Simulation summary

Pt on Si's site near the interface of SiO2 on Si0.75Ge0.25(001) strained to Si, Si0.75Ge0.25 side of interface 1, d = 3.4 Å by TASK (remark: one site in one model) -> ε(0/-1) − E_VBM, Si0.75Ge0.25 0.47 eV
P_Si near the interface of HfO2/SiO2 on Si0.75Ge0.25(001) strained to Si, depth 2.1 Å in Si0.75Ge0.25 from interface 1, upper Si0.75Ge0.25(001)/SiO2 interface by DFT-r2SCAN (remark: one site in one model; one charge is only metastable; includes a wider rearrangement of the stack; the same calculation in HSE06 missed its lab check) -> ε(0/-1) − E_VBM, Si0.75Ge0.25 0.79 eV